Crystal; Functional; Remark; Result
MnSi/AlGaAs2(001); r2SCAN with HSE06 band edges; "this method failed a lab check: a barrier's change between two contacts on one III–V crystal; this method failed a lab check: a barrier's change between two nitrides or other such compounds on Si or Ge"; "Schottky barrier to the conduction band 1.01 eV; Schottky barrier to the valence band 0.73 eV"
CoSi/GaN(10-10); r2SCAN with HSE06 band edges; this method failed its lab check; "Schottky barrier to the conduction band 1.13 eV; Schottky barrier to the valence band 2.02 eV"
Pd3Pb/SiGe(001); r2SCAN with HSE06 band edges; this method failed its lab check; "Schottky barrier to the conduction band 0.77 eV; Schottky barrier to the valence band 0.26 eV"
TiSi(110) (Pnma)/TmNiSb(110) (F-43m) Schottky contact; r2SCAN+rVV10 with HSE06 band edges; "this method failed a lab check: a barrier's change between two metals on one substrate; 4f levels left out"; "Schottky barrier to the conduction band 0.10 eV; Schottky barrier to the valence band 0.28 eV"
Al3Sc(111)/CaF2(110) (fluorite type) stack; r2SCAN+rVV10 with HSE06 band edges; -; Schottky barrier to the conduction band 3.49 eV
a-Y2O3/GaP; r2SCAN with hybrid band edges; "a learned potential made the glass; this method failed its lab check"; "CBO (Y2O3 relative to GaP) 0.975 eV; VBO (hole barrier) 2.251 eV"
Pt7Cu/AlGaN2(000-1); r2SCAN with HSE06 band edges; this method failed its lab check; "Schottky barrier to the conduction band 1.84 eV; Schottky barrier to the valence band 2.34 eV"
Ru(0001)/SrMoO4(112) (scheelite type) stack; r2SCAN+rVV10 with HSE06 band edges; -; Schottky barrier to the conduction band 1.00 eV